## orthorhombic Mg6Pt8ZnCd in #65
optPBE-vdW results
calculated band gap: 0.00 eV

## monoclinic La6AgAuO12 in #12, -3% equibiaxial strain in (001)
HSE06 results
lattice constant a: 7.679 Å
lattice constant b: 11.12 Å
lattice constant c: 7.410 Å
density: 7.340 g/cm³
mean distance to the nearest neighbour: 2.156 Å
shortest distance from Ag to its first shell of neighbours: 1.972 Å

## monoclinic TaTi2S2Se4 in #8, -1.5% equibiaxial strain in (001)
rVV10 results
density of states within about 0.2 eV of the Fermi level: 0.455 states/eV per atom
energy relative to the unstrained cell: 4.106 meV/atom
mean in-plane stress, positive in tension: -2.114 GPa

## rhombohedral Pb3CdS2Se2 in #160, -2.25% equibiaxial strain in (11-20)
HSE12s results
calculated smallest direct gap: 0.912 eV

## orthorhombic La3FeAl2O9 in #65, +1.6% [010] uniaxial strain
r2SCAN results
longest distance from La to its first shell of neighbours: 2.809 Å
mean transverse strain: -0.362 %

## tetragonal Ru5Mn3 in #139
r2SCAN results
remark: not the ground state; doubtful
lowest optical phonon at the zone centre (negative if imaginary): 116.7 cm⁻¹

## NiAl2 in C2/m, +0.75% biaxial strain in the (100) plane
rSCAN results
density of states within about 0.2 eV of the Fermi level: 0.371 states/eV per atom

## monoclinic MgAlInS2Te2 in #5
LDA results
remark: doubtful: it includes the strain energy of another functional's geometry
formation energy: -0.76 eV per atom

## tetragonal Rh8CuNi in #123, under an applied pressure of 4 GPa
r2SCAN results
density of states within about 0.2 eV of the Fermi level: 1.290 states/eV per atom

## GdSiO in R-3m
PBEsol results
net magnetic moment: 2.33 μB per atom

## TaNb4W5 in P4/mmm
optPBE-vdW results
volume: 17.1 Å³ per atom

## orthorhombic ordered Mg0.5Cd0.5Se in #38, +1% equibiaxial strain in (100)
SOGGA results
onset of strong absorption (10 per μm): 2.816 eV
reflectance at 589 nm: 21.64 %
refractive index at 589 nm: 2.721
extinction coefficient at 589 nm: 0.205
refractive index at 193 nm: 2.353
extinction coefficient at 193 nm: 2.000

## rhombohedral La2Co in #166
RPA@r²SCAN results
remark: doubtful: it includes the strain energy of another functional's geometry
formation energy: 0.12 eV per atom

## tetragonal Fr2AsOF5 in #107
HSE06 results
mean electron effective mass: 0.55 electron masses

## triclinic Ag2Zn2AlGaSe6 in #1
PET-OMAD-S+D3(BJ) (machine-learned potential) results
volume: 22.8 Å³ per atom

## tetragonal Fe2ZnAl in #139, ferromagnetic (110) planes stacked antiferromagnetically
BEEF-vdW results
net magnetic moment: 0.14 μB per atom